Computed values

initially clean Mo(110) surface with H at a coverage of 3.6 × 10¹⁴ cm⁻², recoil ejection of H from the surface, outermost H atom with 3 H-Mo bonds to the surface, recoil along the outward surface normal, 0.84 nm² cell, 0 K by r²SCAN molecular dynamics (remark: this method missed its lab check on differences between elements' cohesive energies; from the kinematics of one elastic head-on hit from behind, so not a sputtering threshold) => minimum He ion energy to give the threshold recoil 5.01 eV, minimum Ne ion energy to give the threshold recoil 17.8 eV, minimum Ar ion energy to give the threshold recoil 33.5 eV, minimum Kr ion energy to give the threshold recoil 68.5 eV, minimum Xe ion energy to give the threshold recoil 106 eV, minimum electron energy to give the threshold recoil 1.48 keV
initially clean Al(111) surface with Cl at a coverage of 14.5 × 10¹⁴ cm⁻², recoil ejection of Cl from the surface, Cl knocked outward at 0° to the surface normal, no atom higher, 1 Cl-Al bond to the substrate, 0.83 nm² supercell at 0 K by r²SCAN molecular dynamics (remark: this method missed its lab check on differences between elements' cohesive energies; from the kinematics of one elastic head-on hit from behind, so not a sputtering threshold) => minimum He ion energy to give the threshold recoil 11.4 eV, minimum Ne ion energy to give the threshold recoil 4.48 eV, minimum Ar ion energy to give the threshold recoil 4.16 eV, minimum Kr ion energy to give the threshold recoil 4.95 eV, minimum Xe ion energy to give the threshold recoil 6.18 eV, minimum electron energy to give the threshold recoil 63.0 keV